Formula & System & Functional & Remark & Result \\
\hline
bare W(100) & one impact of a neutral 15 eV He atom, incident along the normal, on a line that passes 1.19 Å from W at the top and 1.11 Å from W 1.5 Å below the top, slab at 0 K, depths below the host's highest atom, negative above it & r2SCAN molecular dynamics & one trajectory, not a mean & projectile kinetic energy at 45.8 fs 13.52 eV \\
clean (100) surface of silicon with buckled dimers in a p(2×2) arrangement & one impact of a neutral 50 eV Ar atom, incident at 75° from the normal, on a line that passes 1.56 Å from Si at the top and 1.55 Å from Si 0.7 Å below the top, slab at 0 K, depths below the host's highest atom, negative above it & r2SCAN molecular dynamics & one trajectory, not a mean & projectile kinetic energy at 0.8 fs 50.00 eV; projectile kinetic energy at 5 fs 50.01 eV; projectile kinetic energy at 9.2 fs 50.02 eV; projectile kinetic energy at 13.4 fs 50.06 eV; projectile kinetic energy at 17.6 fs 50.08 eV; projectile kinetic energy at 21.7 fs 50.03 eV \\